Computed values

Within GGA-PBEsol, Zr2Ba2N5 (P4/mmm, No. 123) is found to have a V/N of 17.2 Å^3/atom.
Within LDA+SOC, HgInCsSe2 (Cmme, No. 67) is found to have a V/N of 32.3 Å^3/atom.